1. FeIr₃Ga₂ in P4/mmm: r2SCAN net spin moment 0.73 μ_B/atom
2. K₃Ce₂YSe₆ in C2/m: r2SCAN+rVV10 shifted to the HSE06 gap refractive index n (λ → ∞) 2.07, ε_∞ 4.28, refractive index at 589 nm 2.13, optical anisotropy Δn in the long-wavelength limit 0.100, birefringence at a wavelength of 589 nm 0.117, Abbe number (ν_d) 23
3. ZrCo4Au in F-43m: r2SCAN volume per atom 13.4 A^3/atom
4. La2ZnGa in Fm-3m: r2SCAN volume-specific absorption cross-section σ_abs/V of a small sphere in H₂O (400–700 nm) 16 μm²/μm³, volume-specific absorption cross-section σ_abs/V of a small sphere in H₂O (700–1350 nm) 4.0 μm²/μm³